Simulation summary

Pb2HfO4 in I4/mmm was studied in SevenNet-0 (machine-learned potential), where its E_form equals -2.09 eV per atom.
Sr2Pd3CuBi4 in P-4m2 was studied in r2SCAN+rVV10 (remark: doubtful: it includes the strain energy of another functional's geometry), where its E_form equals -0.54 eV per atom.
Ta2Sn3Se10 in P-3m1 was studied in HSE06+D3(BJ) (remark: doubtful: it includes the strain energy of another functional's geometry), where its E_form equals -0.56 eV per atom.
Within PET-OMAD-S (machine-learned potential), HfZr2Li3 in I4/mmm is found to have an E_form of 0.37 eV per atom.
Within DFT-PBEsol, ScTi3Bi2P2 in P3m1 (P3m1 order with 26% unlike pairs) (remark: doubtful: a label or description may not fit the structure that was computed) is found to have an E_form of -0.91 eV per atom.
Within HSE06+D3(BJ), HfH2Se2 in C2/m (remark: doubtful: it includes the strain energy of another functional's geometry) is found to have an E_form of -0.87 eV per atom.
AgPd2Zn in Fm-3m was studied in DFT-PBEsol, where its E_form equals -0.30 eV per atom.
SrLa2NbO6 in R-3 was studied in DFT-PBEsol, where its E_form equals -3.11 eV per atom.
Within hybrid DFT (HSE06), Mn3PtNi2 in Pmma (remark: doubtful: it includes the strain energy of another functional's geometry) is found to have an E_form of -0.44 eV per atom.
Ce2Cu2Cd in Immm was studied in DFT (r2SCAN) (remark: doubtful: it includes the strain energy of another functional's geometry), where its E_form equals -0.12 eV per atom.
RbAgSiCl6 in P312 was studied in DFT (LDA), where its E_form equals -1.39 eV per atom.
Within vdW-DF-cx, YBiTe in P4/nmm is found to have an E_form of -1.12 eV per atom.
Within WC, Pb2SnZnSe4 in Pm (remark: doubtful: it includes the strain energy of another functional's geometry) is found to have an E_form of -0.40 eV per atom.
Within DFT (r2SCAN), La3Pd4Si4 in Immm is found to have an E_form of -0.99 eV per atom.
Within rVV10, Hf2TiS2Se4 in P3m1 is found to have an E_form of -1.34 eV per atom.
V2Se5 in Pmmn was studied in HSE06+D3(BJ), where its E_form equals -0.26 eV per atom.